Computed values

Formula & Symmetry & Case & Method & net μ_spin per cell [μ_B] & Maximum atom-resolved spin moment [μ_B] \\
\hline
Ga2SiS & I-42d, tetragonal & Ge_Ga center, substitution level 1/20 & GGA-PBEsol & 1 & 0.178 \\